Calculated properties

Within HSE06 ΔSCF on r2SCAN+rVV10 geometries, a C atom (in C6H18N3O3Sn; bonded to 2 H, N and O) of the adsorbed product of the step O-Sn(NMe2)3* + O3 → O-Sn(NMe2)2(NMeCH2-OOOH)* (earlier: Sn(NMe2)4 binds at O-H and loses NMe2 as HNMe2) on SiO2(101) (α-cristobalite, single SiOH: 4.9 nm⁻²) (coverage 0.61 per nm²) (remark: not checked against measurements; the product may have lower forms) is found to have a C 1s XPS peak shift in binding energy, referenced to the C site bonded to 3 H and N in the gas-phase TDMASn precursor of 2.31 eV.